Calculated properties

formula; space group; system; functional; result
LaPdCd2 (1 1 2) surface; Cmcm; PdCd termination above LaCd; r²SCAN; surface energy 1.0 J m-2
HgCd2SeS2 (3 1 0) surface; Cmc2_1; HgCd2SeS2 termination above HgCd2SeS2, from the bulk band edges; HSE; CBM depth below vacuum 5.0 eV